Computed values

When Ti2CN (space group R-3m) (uniaxially strained by +1.6% along [0001], zero transverse strain) is calculated with PBEsol, the mean density of states in a window of roughly ±0.2 eV centred on EF is 0.335 states/eV per atom, the ΔE vs. the undeformed cell is 3.839 meV/atom and the σ (uniaxial, tension positive) is 8.175 GPa.

We ran LDA on CoSbO4 (space group I-4m2) (+1.6% (100) biaxial strain, out-of-plane dimension fixed) and found that its mean density of states in a window of roughly ±0.2 eV centred on EF is 0.437 states/eV per atom and its spin polarization P close to the Fermi level is -57.39 %.

We ran r²SCAN on titanium arsenide (space group Fm-3m) and found that its mean density of states in a window of roughly ±0.2 eV centred on EF is 0.759 states/eV per atom, its average Fermi velocity is 4.549 10⁵ m/s, its polycrystalline shear modulus in the Voigt-Reuss-Hill approximation is 70.79 GPa, its VRH Young's modulus is 178.8 GPa, its energy relative to the P63/mmc phase is 100.9 meV/atom and its polycrystalline Poisson's ratio ν (Hill average) is 0.263.

We ran PBE on chromium monocarbide (space group P-6m2) (using the MoC cell parameters) and found that its mean density of states in a window of roughly ±0.2 eV centred on EF is 0.472 states/eV per atom, its average Fermi velocity is 2.748 10⁵ m/s and its maximum atom-resolved spin moment is 0.000 μ_B.

When HfAlCrN3 (space group I4mm) is calculated with BLYP, the mean density of states in a window of roughly ±0.2 eV centred on EF is 0.224 states/eV per atom, the spin polarization P close to the Fermi level is -16.10 % and the maximum atom-resolved spin moment is 2.450 μ_B.

When tetragonal Nb4N3 is calculated with LDA, the mean density of states in a window of roughly ±0.2 eV centred on EF is 0.389 states/eV per atom.

When hexagonal molybdenum phosphide (ε_biax = -1% in the (0001) plane) is calculated with LAK, the mean density of states in a window of roughly ±0.2 eV centred on EF is 0.343 states/eV per atom and the average Fermi velocity is 6.712 10⁵ m/s.

When AlLa3B (space group Pm-3m) is calculated with PBE, the mean density of states in a window of roughly ±0.2 eV centred on EF is 1.039 states/eV per atom.

When Au3In2 (space group P-3m1) is calculated with PBEsol, the mean density of states in a window of roughly ±0.2 eV centred on EF is 0.271 states/eV per atom.

We ran SCAN on NbZrCl6 (space group Fm-3m) and found that its mean density of states in a window of roughly ±0.2 eV centred on EF is 0.654 states/eV per atom.

We ran PBE on PdNi2ZnSb4 (space group P2/m) (-1.5% biaxial strain in the (100) plane) and found that its mean density of states in a window of roughly ±0.2 eV centred on EF is 0.402 states/eV per atom, its ΔE vs. the undeformed cell is 4.725 meV/atom and its mean biaxial stress (tension positive) is -2.474 GPa.

When In2NAs (space group R3m) is calculated with PBEsol, the mean density of states in a window of roughly ±0.2 eV centred on EF is 0.189 states/eV per atom and the average Fermi velocity is 3.811 10⁵ m/s.

We ran PBE on osmium (space group P63/mmc) (at 2.5 GPa) and found that its mean density of states in a window of roughly ±0.2 eV centred on EF is 0.585 states/eV per atom and its average Fermi velocity is 8.052 10⁵ m/s.

We ran PBEsol on L12 Cu3Au and found that its mean density of states in a window of roughly ±0.2 eV centred on EF is 0.256 states/eV per atom, its Drude plasma energy ħω_p averaged over directions is 7.271 eV and its orientationally averaged ρλ figure of merit is 9.449 10⁻¹⁶ Ω m².

When CuC2N2S2 (space group P-1) (+2% (010) biaxial strain, out-of-plane dimension fixed) is calculated with PBE+D3(BJ), the mean density of states in a window of roughly ±0.2 eV centred on EF is 0.246 states/eV per atom, the ΔE vs. the undeformed cell is 0.790 meV/atom and the mean biaxial stress (tension positive) is 0.498 GPa.

When Nb2S5 (space group I4/mmm) is calculated with PBEsol, the mean density of states in a window of roughly ±0.2 eV centred on EF is 0.448 states/eV per atom.